Calculated properties

compound, symmetry, case, functional, remark, result
"SnO₂:F (P42/mnm, 1.56% of O sites, [F] = 8.6×10²⁰ cm⁻³)", -, "periodic array of neutral dopants, at the undoped r2SCAN lattice, no spin-orbit coupling", r2SCAN, the same calculation in HSE06 missed its lab check, calculated doping-induced band gap change between the host-like band edges -0.051 eV
CCHCHC(C)CHC on the (111) surface of iridium, -, -, rev-vdW-DF2, this method missed its lab check, energy of formation from CH₄(g) and H₂(g) 7.15 eV
Rh growth on Rh(111) by thermal ALD with cyclopentadienylrhodium dicarbonyl followed by O₂ and then CH₃OH, -, "doses: 10 Pa for 2 s then 100 Pa for 10 s then 100 Pa for 10 s, with 5 s purges", a mean-field microkinetic model on r2SCAN+rVV10//rev-vdW-DF2 (worse than guessing on published processes), "this model missed its lab check; depends on steps whose barriers are unknown; the model has no sink for the precursor's carbon, so any that stays limits growth; the slab's lower magnetic state isn't used; self-limited growth, with solid C favoured", net Rh atom uptake per ALD cycle at 200 °C 2.9 atoms/nm²
F-terminated α-cristobalite SiO₂(101) surface (4.9 F/nm²) after adsorption of 3.7 HF molecules per nm², -, "removal of one surface atom as H2O(g), 1.63 nm² cell", RPBE//r2SCAN+rVV10, "not checked against measurements; a rebuilt layer, which a real surface needn't reach; an upper bound", "ΔE_removal at the most favorable site found, with any ligands drawn from the surface -0.07 eV"
amorphous HfO₂ with 6.7 OH/nm², -, "reaction O-H* + Hf(NMe2)4 → O-Hf(NMe2)3* + HNMe2 (Hf(NMe2)4 = tetrakis(dimethylamido)hafnium) at a full inhibitor layer of bis(dimethylamino)dimethylsilane (bound by SiMe2(NMe2)2 + H* → SiC4H12N* + C2H7N; 1.7 per nm²), 1.19 nm² cell", rev-vdW-DF2//r2SCAN+rVV10, not checked against measurements; includes a rearrangement of the surface; one patch of a glass that a learned potential made; the top may be a constrained point on the way into the layer, "ΔE‡ relative to the separated reactants 0.49 eV; ΔETS, inhibited minus uninhibited surface, each at its best site 2.16 eV"
"aqueous Si(OH)F₂-OSiH₃ + HF₂⁻ reaction (Si–O cleavage, SiO₂ cluster model)", -, "3 further explicit waters, etchant at 1 mol/L, associative path", DLPNO-CCSD(T)/CBS//B3LYP-D4 plus ωB97M-V/SMD solvation, this method missed its lab check; the change with temperature is unreliable, log10 of the pseudo-first-order Eyring rate constant per bond in s⁻¹ at 80 °C and 1 mol/L etchant 5.7
Σ3 (110) twist grain boundary in bcc Nb, -, -, PBEsol + Landauer transport, the same calculation in r2SCAN missed its lab check, "AR 0.463 fΩ m²; ⟨R⟩, average electron reflection probability 46.7 %; area-normalised Landauer conductance, G/A 1.008 ×10¹⁵ S/m²"
amorphous indium gallium zinc oxide with an atomic ratio of In:Ga:Zn = 2:2:1, -, "O atom (bonded to 2 In and 1 Ga; 3.63 Å from the defect) at interstitial H (charge -1; as a hydroxyl; nearest metals In at 2.6 Å, Ga at 2.7 Å, In at 2.8 Å, In at 2.9 Å and In at 2.9 Å)", r2SCAN, "such values missed their lab check; a learned potential made the glass; the structure isn't a minimum in HSE06; metals trap two of the electrons, and in HSE06 such forms are almost never as stable as charge +1; includes a lasting rearrangement of the glass", ¹⁷O quadrupole coupling constant (C_Q) 5.47 MHz; EFG asymmetry parameter η 0.46
amorphous In-Ga-Zn oxide (In:Ga:Zn = 2:1:1), -, "Zn atom (bonded to 3 O; to 4 O without the defect; 1.85 Å from the defect) at an O vacancy (charge 0; the missing O was bonded to 2 In and 2 Zn; nearest metals Zn at 1.6 Å, Zn at 1.9 Å, In at 2.1 Å, In at 2.5 Å and Ga at 3.4 Å)", HSE06 on r2SCAN geometries, such values missed their lab check; a learned potential made the glass, ⁶⁷Zn C_Q 10.5 MHz
single Bi atom on freestanding 1T-HfSe₂ monolayer with one Se vacancy in the top Se layer, -, -, HSE06+rVV10 on r2SCAN+rVV10 geometries, not checked against measurements; may not be converged, "Eb(top→bottom) through the sheet, referenced to the landing site 4.26 eV; out-of-plane diffusion barrier across the sheet from the bottom side, from the landing site 1.54 eV"
a-ZrO₂/a-Al₂O₃ stack, -, O atom (bonded to 1 Al at 1.82 Å and 2 Zr at 2.05 to 2.18 Å; 1.7 Å from the defect's centre; 1.3 Å into the amorphous ZrO2 from the interface) at an O vacancy (charge +1; spin moment 1 μB; 1.7 Å into the amorphous ZrO2 from the interface) in a stack, PBEsol ΔSCF on HSE06 geometries, atoms' shifts narrowly missed their lab check; one small model of the interface; includes a wider rearrangement of the stack; the carrier is trapped on other atoms nearby, "initial-state component of the O 1s binding-energy shift, referenced to the average peak position inside the pristine a-ZrO₂ 0.10 eV; ΔBE(O 1s), final-state component, w.r.t. avg. BE inside defect-free a-ZrO₂ 0.25 eV"
amorphous indium gallium zinc oxide with an atomic ratio of In:Ga:Zn = 4:2:3, -, "O atom (bonded to 2 In and 2 Ga; 2.98 Å from the defect) at an O vacancy holding one H (charge +1; as H on metal; the missing O was bonded to 3 In and 1 Zn; nearest metals In at 2.1 Å, In at 2.3 Å, Zn at 2.3 Å, In at 2.4 Å and Zn at 3.2 Å)", r2SCAN, such values missed their lab check; a learned potential made the glass, ¹⁷O quadrupole coupling constant (C_Q) 3.04 MHz; EFG asymmetry parameter η 0.58
"V_O filled by two H in amorphous In-Zn-O, In:Zn = 1:2", -, -, HSE06, a learned potential made the glass; not checked against measurements; a larger cell would probably lower r2SCAN's barrier at some sites, standard deviation among sites of the lowest energy barrier for two metal-bonded hydrogen atoms to combine into H₂ in a single hop (charge 0) 0.26 eV; site-to-site spread (one standard deviation) of the lowest elementary-hop barrier from two metal-coordinated H to one metal-coordinated H plus a hydroxyl in the 0 charge state 0.35 eV
Σ83 (119)[1-10] symmetric tilt grain boundary in rock-salt TiC, -, -, RPBE, not checked against measurements; a lower structure may exist, excess energy of the grain boundary per unit area 1.757 J m⁻²
reaction Cu(acac)* → Cu(CH3C(O)CHC(CH2)O)* + H* on Cu(111), -, acac: acetylacetonate, rev-vdW-DF2, -, "C-H separation at the saddle point for the dissociating bond 1.70 Å; imaginary frequency of the transition state (magnitude, rigid slab) 978 cm-1; net Bader charge of the adsorbate at the transition state -0.48 e; zero-point vibrational energy correction to the forward reaction barrier -0.21 eV"
formation of RuH₂(CO)₃ from Ru(CO)₃ and H₂ by gas-phase oxidative addition, -, -, PW6B95-D3(BJ)//ωB97X-D3(BJ), the same calculation in ωB97M-V missed its lab check on transition metals' reaction enthalpies, heat of reaction ΔH at 298 K -112.4 kJ mol⁻¹
"La₂O₃ (0001) facet (hexagonal phase, hydroxylated with OH, rearranged) with Br in place of OH at an areal density of 10.0 nm⁻²", -, "reaction OH(surface) + 1/2 Br2(g) → Br(surface) + 1/2 O2(g) + 1/2 H2(g), 1.20 nm² cell", r2SCAN+rVV10, "not checked against measurements; a rebuilt layer, which a real surface needn't reach", average reaction energy from zero to this coverage 1.17 eV
F_O in a-In₂O₃, -, "at an O site originally bonded to In at 2.12 Å, In at 2.12 Å, In at 2.18 Å, In at 2.25 Å", r2SCAN, a learned potential made the glass; not checked against measurements; one site in one model, "energy change on filling the oxygen vacancy from ½F₂ (charge 0 before and +1 after, Fermi level at the conduction band edge, negative if favourable) -5.10 eV; energy change on filling the oxygen vacancy from ½F₂ (charge +2 before and +1 after, Fermi level at the conduction band edge, negative if favourable) -4.16 eV"
"silicon dangling bond with two Si neighbors and one O neighbor, near the interface of a HfO₂/SiO₂ bilayer on Si(001)", -, "0.6 Å into the Si from interface 1, the upper (001) face of Si against SiO2, total charge 0, reaction: Si• + H2 → Si-H + H", LC-ωPBE + transition-state theory with a kT/h prefactor, "one path at one site in one model; the released atom ends up bonded, not free; the same calculation in HSE06 missed its lab check", "order of magnitude, log10(k/s⁻¹), of the forward rate with zero-point vibrational energy correction at 125 °C -3.5; order of magnitude, log10(k/s⁻¹), of the forward rate with zero-point vibrational energy correction at 400 °C 3.4; log10 of the ZPE-corrected reverse rate constant in s⁻¹ at 125 °C 3.4; log10 of the ZPE-corrected reverse rate constant in s⁻¹ at 400 °C 7.5"
isolated Ni⁰–Ag⁰ atom pair, -, "lowest electronic state found, classical scattering by the repulsive part of the potential, by centre-of-mass energy", scalar-relativistic PBE0, not checked against measurements, σMT(E = 100 eV) 4.15 Å²; σMT(E = 300 eV) 2.60 Å²; σMT(E = 1000 eV) 1.42 Å²; σMT(E = 3000 eV) 0.776 Å²
"Cu native-oxide surrogate, Cu₂O(100) with 5.6 bridging OH per square nanometer", -, "reaction C4H12NOSi* + H2O → C4H13NOSi + OH* at a full inhibitor layer of bis(dimethylamino)dimethylsilane (bound by SiMe2(NMe2)2 + H* → SiC4H12N* + C2H7N; 1.4 per nm²), 1.43 nm² cell", optB88-vdW//r2SCAN+rVV10, r2SCAN+rVV10 missed its lab check on layers' densities and losses; the saddle may be that of another motion, activation barrier relative to the adsorbed state 1.44 eV; ΔE‡ relative to the separated reactants 0.85 eV
SiO2 on Si(110) (model 2), -, "O dangling bond (backed by one Si) (charge -1; 3.6 Å into the amorphous SiO2 from the interface; nearest its centre are O at 0.0 Å, Si at 1.5 Å and O at 2.7 Å) in a stack", PBEsol on HSE06 geometries, atoms' shifts narrowly missed their lab check; one small model of the interface, "defect-induced O 1s BE shift in the initial-state approximation (one atom, 3.5 Å from the defect center) -0.63 eV; defect-induced Si 2p BE shift in the initial-state approximation (one atom, 3.9 Å from the defect center) -0.60 eV; defect-induced O 1s XPS binding energy shift in the initial-state approximation for the one atom of the lower-valued of 2 types located 4.0 Å from the center of the defect -0.53 eV; defect-induced chemical shift of the oxygen 1s binding energy (initial state, one atom, higher-valued of 2 environments at 4.0 Å from the defect centre) -0.46 eV; defect-induced Si 2p BE shift in the initial-state approximation (one atom, 4.1 Å from the defect center) -0.73 eV"
Zn/Hf co-substituted wurtzite AlN with cation-site fractions of 8.33% Zn and 8.33% Hf, -, "(0001) film at +1% biaxial strain, one quasi-random Al40Zn4Hf4N48 cell", r2SCAN, the same calculation in HSE06 missed its lab check, calculated Eg (counting any defect levels) 2.93 eV
gaseous Cu(acac)(SMe2), -, name: (acetylacetonato)(dimethyl sulfide)copper, ωB97X-D3(BJ), -, net Hirshfeld charge on the Cu atom 0.30 e; net Hirshfeld charge on the acetylacetonato ligand -0.48 e; Hirshfeld charge on the dimethyl sulfide ligand 0.18 e
the gas-phase reaction CH3CH(CH3)NCCH2 → CH3CHCH3 + CH2CN, -, -, ωB97M-V//PBE0-D3(BJ), not checked against measurements, ΔH_rxn at 298 K 229.4 kJ mol⁻¹
tetragonal Ir₂LaB₂C, I4/mmm, r2SCAN structure, LAK + Boltzmann transport with a constant mean free path, the same calculation in r2SCAN missed its lab check, low-field ordinary Hall constant at 295 K for a field applied along the a direction (positive if hole-like) 3.50 ×10⁻¹⁰ m³/C; ordinary part of the weak-field Hall coefficient at 295 K for H//c (RH < 0 if electron-like) 2.24 ×10⁻¹⁰ m³/C; direction-averaged ordinary low-field Hall coefficient RH at 295 K (negative for electrons) 3.08 ×10⁻¹⁰ m³/C
vertical heterostructure of one MoSe₂ monolayer on one polar α-In₂Se₃-type In₂S₃ monolayer, -, "2×2 on √3×√3 cells, rotated by 30°, the polar layer strained to fit, the polar layer's dipole towards MoSe2, which lies on its fourfold side", rev-vdW-DF2, not checked against measurements, interlayer binding energy 15.29 meV/Å²; vdW gap d_vdW (atomic plane to atomic plane) 3.360 Å
amorphous TiO₂ with 4.1 OH/nm², -, "reaction [C4H9S]* + HfCl4 → Cl* + [C4H9S]HfCl3 at a full inhibitor layer of butanethiol (bound by BuSH + OH* → C4H9S* + H2O; 2.7 per nm²), 1.46 nm² cell, gas at 10 Pa", transition-state theory on rev-vdW-DF2//r2SCAN+rVV10, "not checked against measurements; in the adsorbed product the ligand only bridges to the surface; no saddle was found; one patch of a glass that a learned potential made; the product can fall back, so it assumes a further step that takes 1 s; the products lie above the transition state; with estimated vibrations", "log10 of the site-normalized net reaction rate in s⁻¹ at 150 °C, with competing channels neglected -5.2; log10 of the site-normalized net reaction rate in s⁻¹ at 250 °C, with competing channels neglected -0.4; log10 of the site-normalized net reaction rate in s⁻¹ at 350 °C, with competing channels neglected 2.4"
amorphous InGaZnO4 of low density (5.24 g/cm³), -, "In atom (neighbours O at 2.08, 2.09, 2.21 and 2.31 Å; H at 1.80 Å; nearest metal Zn at 3.15 Å; 1.8 Å from the defect) at an O vacancy holding one H (charge +1; as H on metal; the missing O was bonded to 2 In and 2 Zn; nearest metals In at 2.2 Å, Zn at 2.3 Å, Zn at 3.2 Å, In at 3.3 Å and Ga at 3.5 Å)", LAK on r2SCAN geometries, "such values missed their lab check, which had only other elements; a learned potential made the glass; includes a lasting rearrangement of the glass", ¹¹⁵In NMR quadrupolar coupling parameter C_Q -312 MHz; EFG asymmetry parameter η 0.39
tetragonal RhLi₄H₅, I4/mmm, r2SCAN structure, r2SCAN + Boltzmann transport with a constant mean free path, not checked against measurements, "three-axis average of the transverse orbital MR at a field-mean free path product of 100 T nm 0.41 %; three-axis average of the transverse orbital MR at a field-mean free path product of 1000 T nm 18 %; longitudinal orbital MR ratio [ρ(B) − ρ(0)]/ρ(0) at Bℓ = 100 T nm, three-axis mean 0.16 %; longitudinal orbital MR ratio [ρ(B) − ρ(0)]/ρ(0) at Bℓ = 1000 T nm, three-axis mean 4.8 %"
Ga–Sb bond cleavage in Ga(OH)₂(H₂O)-SbH₂ (a cluster model of GaSb) by HBr in aqueous solution, -, "3 further explicit waters, etchant at 1 mol/L, its parts already together, direct path with no adduct", r2SCAN-D4/SMD//B3LYP-D4, this method missed its lab check; includes the metal's uptake of water; the metal may hold too few waters, "ΔG(separated reactants → reactant complex) at 25 °C -31.9 kJ mol⁻¹; ΔG‡ of the first step (H transfer) measured from the separated reactants at 25 °C 43.6 kJ mol⁻¹; Gibbs free energy of the intermediate (bond intact, no new ligand other than water on the metal) relative to the separated reactants at 25 °C 31.0 kJ mol⁻¹; Gibbs energy of the second transition state relative to the separated reactants (Ga-Br forms and Ga-Sb breaks, 25 °C) 39.3 kJ/mol; ΔG(separated reactants → product complex) at 25 °C -21.6 kJ mol⁻¹"
"AlF₂(H₂O)–OAl(OH)₂(H₂O) + H2O (aqueous Al–O cleavage, Al₂O₃ cluster model)", -, "3 further explicit waters, in pure water, hydrolysis", r2SCAN-D4/SMD//B3LYP-D4, "this method missed its lab check; the change with temperature is unreliable; the metal has fewer neighbors than in many solids, so may react far more easily than its film; the metal may hold too few waters; ωB97M-V's barriers on metals are below measured ones; forms with a further bridge, which can be much lower, were left out", log10 of the per-bond transition state theory rate in s⁻¹ at 80 °C in pure H2O 5.9; log10 of the per-bond transition state theory rate in s⁻¹ at 160 °C in pure H2O 7.0